DFT results

When MnPdNi [P-6m2] is calculated with hybrid DFT (HSE06), the mean atomic volume is 14 Å3/atom. We ran DFT (r2SCAN) on Sr2Ni4SiGe [P2_1/m] and found that its mean atomic volume is 19 Å3/atom. When Sr3Ca4 [I4/mmm] is calculated with DFT (PBEsol), the mean atomic volume is 45 Å3/atom. We ran EAM (force field) on TiAl2Cu2 [R-3m] and found that its mean atomic volume is 15 Å3/atom. When Cu3Al [P6_3/mmc] is calculated with EAM (force field), the mean atomic volume is 12 Å3/atom. We ran DFT (r2SCAN) on Al5P2Sb3 [I-4m2] and found that its mean atomic volume is 26 Å3/atom. We ran SevenNet-0 (machine-learned potential) on Ba2SnBi2 [Immm] and found that its mean atomic volume is 39 Å3/atom. When Sc2PAs [R-3m] is calculated with DFT (r2SCAN), the mean atomic volume is 20 Å3/atom.